Formula & System & Theory & Remark & Result \\
\hline
clean Ru(0001) surface & reaction Ru(C6H6)(chd) → C12H13Ru* + H* (by C-H scission; Ru(C6H6)(chd) = (benzene)(1,3-cyclohexadiene)ruthenium) at a full inhibitor layer of bis(dimethylamino)dimethylsilane (bound by SiMe2(NMe2)2 → SiC6H17N2* + ½ H2; 1.9 per nm²), less one molecule per cell,, 1.57 nm² periodic slab, gas held at 10 Pa & transition-state theory on rev-vdW-DF2//r2SCAN+rVV10 & not checked against measurements; a higher saddle may lie on the way; assumes that the H is carried off; with estimated vibrations & log10 of the net rate per site in s⁻¹ at 150 °C, for this reaction in the absence of competing ones 4.2; log10 of the net rate per site in s⁻¹ at 250 °C, for this reaction in the absence of competing ones 4.2; log10 of the net rate per site in s⁻¹ at 350 °C, for this reaction in the absence of competing ones 4.1 \\
clean W(110) surface & reaction HfCp2Me2 → Hf(C5H5)2Me* + Me* (HfCp2Me2 = bis(cyclopentadienyl)dimethylhafnium) at a full inhibitor layer of aniline (bound by aniline → C6H6N* + ½ H2; 2.0 per nm²), less one molecule per cell,, 1.48 nm² periodic slab, gas held at 10 Pa & transition-state theory on r2SCAN+rVV10 & not checked against measurements; the product can fall back, so it assumes a further step that takes 1 s; with estimated vibrations & log10 of the net rate per site in s⁻¹ at 150 °C, for this reaction in the absence of competing ones -6.6; log10 of the net rate per site in s⁻¹ at 250 °C, for this reaction in the absence of competing ones -5.4; log10 of the net rate per site in s⁻¹ at 350 °C, for this reaction in the absence of competing ones -4.8 \\
a-Si$_3$N$_4$ surface bearing 4.3 NH$_2$ groups and 4.3 NH groups per nm² & reaction [C5H7O2]* + Ru(cymene)(chd) → [C5H7O2]Ru(cymene)* + chd (Ru(cymene)(chd) = (1,3-cyclohexadiene)(p-cymene)ruthenium) at a full inhibitor layer of acetylacetone (enol) (bound by Hacac + NH2* → C5H7O2* + NH3; 3.4 per nm²), 1.16 nm² periodic slab, gas held at 10 Pa & transition-state theory on r2SCAN+rVV10 & not checked against measurements; its edge-sharing tetrahedra may be unusually reactive; no saddle was found; one patch of a glass that a learned potential made; the products lie above the transition state; the slab has a lower form; with estimated vibrations & log10 of the net rate per site in s⁻¹ at 150 °C, for this reaction in the absence of competing ones -25.6; log10 of the net rate per site in s⁻¹ at 250 °C, for this reaction in the absence of competing ones -20.7; log10 of the net rate per site in s⁻¹ at 350 °C, for this reaction in the absence of competing ones -17.4 \\
SiOCH, modeled as methylated amorphous SiO$_2$ with 2.8 Si-CH$_3$ and 1.4 OH per nm² & reaction C-H* + RuO4 → C-(RuO4·H)* at a full inhibitor layer of octylphosphonic acid (bound by OctPO3H2 + OH* → PC8H18O3* + H2O; 0.7 per nm²), 1.45 nm² periodic slab, gas held at 10 Pa & transition-state theory on optB88-vdW//r2SCAN+rVV10 & not checked against measurements; an unconfirmed saddle; one patch of a glass that a learned potential made; the slab may have a lower form; with estimated vibrations & log10 of the net rate per site in s⁻¹ at 150 °C, for this reaction in the absence of competing ones -7.9; log10 of the net rate per site in s⁻¹ at 250 °C, for this reaction in the absence of competing ones -6.5; log10 of the net rate per site in s⁻¹ at 350 °C, for this reaction in the absence of competing ones -6.9 \\
m-HfO$_2$($\bar{1}$11) with surface hydroxyls present as bridging OH (2.3 nm⁻²) and terminal OH (2.3 nm⁻²) & reaction Hf(NMe2)4 → Hf(NMe2)3* + NMe2* (with further changes of bonds; Hf(NMe2)4 = tetrakis(dimethylamido)hafnium), 1.31 nm² periodic slab, gas held at 10 Pa & transition-state theory on ωB97M-V//r2SCAN+rVV10 & r2SCAN+rVV10 missed its lab check on sticking probabilities; other bonds change too; with estimated vibrations & log10 of the net rate per site in s⁻¹ at 150 °C, for this reaction in the absence of competing ones 3.2; log10 of the net rate per site in s⁻¹ at 250 °C, for this reaction in the absence of competing ones 4.0; log10 of the net rate per site in s⁻¹ at 350 °C, for this reaction in the absence of competing ones 4.0; log10 of the net rate per site in s⁻¹ at 450 °C, for this reaction in the absence of competing ones 4.0 \\
bare Cu(111) & reaction [C2H3O2]* + Zr(NMe2)4 → NMe2* + [C2H3O2]Zr(NMe2)3* (Zr(NMe2)4 = tetrakis(dimethylamido)zirconium) at a full inhibitor layer of acetic acid (bound by AcOH → C2H3O2* + ½ H2; 6.7 per nm²), less one molecule per cell,, 1.48 nm² cell, gas at 10 Pa & transition-state theory on optB88-vdW//r2SCAN+rVV10 & not checked against measurements; from a constrained structure, not a true saddle; the product can fall back, so it assumes a further step that takes 1 s; the top may be a constrained point on the way into the layer; with estimated vibrations & log10 of the net rate per site in s⁻¹ at 150 °C, for this reaction in the absence of competing ones -4.4; log10 of the net rate per site in s⁻¹ at 250 °C, for this reaction in the absence of competing ones -6.9; log10 of the net rate per site in s⁻¹ at 350 °C, for this reaction in the absence of competing ones -8.6 \\
bare TiN(100) & reaction Ru(EtCp)(dmpd) → Ru(EtCp)* + dmpd* (Ru(EtCp)(dmpd) = (2,4-dimethylpentadienyl)(ethylcyclopentadienyl)ruthenium) at a full inhibitor layer of butanal (bound by butanal → C4H7O* + ½ H2; 5.6 per nm²), less one molecule per cell,, 1.78 nm² cell, gas at 10 Pa & transition-state theory on rev-vdW-DF2//r2SCAN+rVV10 & not checked against measurements; from a constrained structure, not a true saddle; the final products' energy is unknown; with estimated vibrations & log10 of the net rate per site in s⁻¹ at 150 °C, for this reaction in the absence of competing ones -65.2; log10 of the net rate per site in s⁻¹ at 250 °C, for this reaction in the absence of competing ones -53.0; log10 of the net rate per site in s⁻¹ at 350 °C, for this reaction in the absence of competing ones -44.7 \\
amorphous Al2O3 with 7.2 OH per nm², carrying the product of O-H* + Ru(EtCp)2 → O-Ru(EtCp)* + EtCpH & reaction Ru(EtCp)* + H2 → RuH(EtCp)* + H* (with that H on an atom that held the fragment), 1.11 nm² cell, gas at 10 Pa & transition-state theory on ωB97M-V//r2SCAN+rVV10 & not checked against measurements; one patch of a glass that a learned potential made; the adsorbed molecule has a nearly broken bond; the product can fall back, so it assumes a further step that takes 1 s; the slab has a lower form & log10 of the net rate per site in s⁻¹ at 150 °C, for this reaction in the absence of competing ones -13.2; log10 of the net rate per site in s⁻¹ at 250 °C, for this reaction in the absence of competing ones -12.7; log10 of the net rate per site in s⁻¹ at 350 °C, for this reaction in the absence of competing ones -12.4; log10 of the net rate per site in s⁻¹ at 450 °C, for this reaction in the absence of competing ones -12.1 \\